Computed values

ωB97M-V/SMD//B3LYP-D4 run on aqueous [BF3-OSiH3]⁻, starting structure, before any attack on the bond at the dash finished: WBI of the B–O bond to the leaving group = 0.79, charge of the central B in Knizia's intrinsic atomic orbital scheme = 1.06 e, partial charge on the leaving oxygen from intrinsic atomic orbital analysis = -0.94 e, energy of the highest occupied molecular orbital = -10.621 eV, E(LUMO) (may correspond to a diffuse state) = 0.880 eV
ωB97M-V/SMD//B3LYP-D4 run on the first transition state in the aqueous cleavage of the B-O bond of B(OH)2-OSi(OH)3 (a cluster model of borosilicate glass) by acid hydrolysis with H3O⁺, 4 further explicit waters, etchant at 1 mol/L, associative path; at this point: B-O forms finished: WBI of the B–O bond to the leaving group = 0.90, charge of the central B in Knizia's intrinsic atomic orbital scheme = 0.94 e, partial charge on the leaving oxygen from intrinsic atomic orbital analysis = -0.87 e, Wiberg bond index of the forming B–O bond = 0.26